We ran WC on a 2D sheet of MoReS4 (+2% biaxial strain in its plane) and found that its WF is 4.46 eV.
We ran GGA-PBEsol on BaCaW2O8 (I-4) (-1.5% biaxial strain in the (001) plane, other dimensions held) and found that its nearest-neighbor distance averaged over all atoms is 1.913 Å, its shortest W–neighbor distance in the first coordination shell is 1.781 Å and its maximum distance from W to its first-shell neighbors is 1.786 Å.
When trigonal TaCrMoC3 (P3m1) (-2% biaxial strain in the (0001) plane) is calculated with MACE-MPA-0 (machine-learned potential), the atomic volume is 9.8 Å^3/atom.
When MnBr2 (P-1) (on the lattice of CrBr2) is calculated with rev-vdW-DF2, the max. atomic spin moment m_s is 4.360 μ_B. When unstrained MnBr2 (trigonal, P-3m1) is measured, the ordered moment is 5 μB (for Mn, 1.35 K).
We ran GGA-PBE on tetragonal AgCd2CCl (P4/mmm) and found that its direction-averaged hole mass m_h (harmonic mean) is 0.422 m_e, its Hill-averaged shear modulus G_H is 23.72 GPa, its aggregate Young's modulus Y (VRH) is 64.16 GPa, its elastic stiffness constant C11 is 101.4 GPa and its elastic stiffness constant C12 is 56.16 GPa.
When orthorhombic ordered Ge0.25Si0.75O2 (Immm) (+1.5% biaxial strain in the (001) plane, other dimensions held) is calculated with GGA-PBEsol, the static dielectric constant κ is 12.6.
When monoclinic ordered SnGe0.5Si1.5N4 (C2) (-0.8% biaxial strain in the (001) plane) is calculated with GGA-PBE (remark: doubtful), the direction-averaged hole mass m_h (harmonic mean) is 1.469 m_e.
We ran LDA on trigonal Ga2NAs (P3m1) and found that its density of states N(E) averaged over approximately E_F ± 0.4 eV is 0.115 states/eV per atom.